Calculated properties

MACE-MPA-0 (machine-learned potential) run on trigonal Ta2Ag (P-3m1, #164) finished: elastic constant C44 = 30.12 GPa, ν_H = 0.370, polycrystalline longitudinal elastic wave velocity v_l = 3.486 km s⁻¹, transverse elastic wave velocity in the polycrystal = 1.583 km s⁻¹, Debye temperature (elastic) = 203.2 K
LDA run on CoVS2Br2, 2D form, biaxial strain ε_∥ = +0.75% finished: mean nearest-neighbour (NN) spacing = 2.309 Å, thickness d from the bottommost to the topmost atom = 5.618 Å, distance from vanadium to the closest atom in its first coordination shell = 2.345 Å, maximum first-shell bond length around vanadium = 2.478 Å
PET-OMat-S (machine-learned potential) run on rhombohedral Co2PtNi2 (R3m, #160), +2.4% isotropic strain within the (0001) plane finished: total energy per atom referenced to zero strain = 17.85 meV/atom, average in-plane stress (tensile positive) = 9.309 GPa
HSEsol run on rhombohedral SnSiSb2 (R3m, #160) finished: theoretical band gap E_g = 0.00 eV
RPBE run on monoclinic MnZnS2 (Cm, #8) (remark: doubtful) finished: electron effective mass m* = 1.21 mₑ
rVV10 run on orthorhombic Hf3TiN4 (Imm2, #44) (remark: doubtful: it includes the strain energy of another functional's geometry) finished: formation energy = -1.70 eV/atom
PW91 run on monoclinic Ge2SSe (Cc, #9) (remark: doubtful: it includes the strain energy of another functional's geometry) finished: formation energy = -0.25 eV/atom
PBE run on tetragonal BaCo2Bi2O (P4/mmm, #123), -0.75% isotropic strain within the (001) plane finished: cell parameter a = 3.806 Å, c = 9.329 Å, density = 8.469 g/cc, mean nearest-neighbour (NN) spacing = 2.521 Å, distance from cobalt to the closest atom in its first coordination shell = 1.903 Å, maximum first-shell bond length around cobalt = 1.903 Å
HSE06@PBE run on rhombohedral MgAl2SnO6 (R32, #155), under 12 GPa finished: theoretical band gap E_g = 3.49 eV
r2SCAN run on HfZrSiGeTe8, 2D form, uniaxially strained by +1% along a shortest lattice vector finished: electron effective mass m* = 0.33 mₑ
optB86b-vdW run on Mg3ZnO4 (P4/mmm) finished: cell volume per atom = 9.6 Å3/atom
PBE0@PBE run on KYHf2Se6 (Amm2) finished: theoretical band gap E_g = 1.70 eV